DFT results

an SnS-type monolayer of SnS, at +4% strain along the zigzag axis with the other axis held, uniform polarization reversal at fixed lattice, s is the path length over all atoms; r2SCAN+rVV10 (remark: not checked against measurements); armchair component of the metal polar displacement at path length s = 0.12 Å: 0.38 angstrom; armchair component of the metal polar displacement at path length s = 0.23 Å: 0.30 angstrom; armchair component of the metal polar displacement at path length s = 0.37 Å: 0.21 angstrom; armchair component of the metal polar displacement at path length s = 0.48 Å: 0.12 angstrom; armchair component of the metal polar displacement at path length s = 0.62 Å: 0.00 angstrom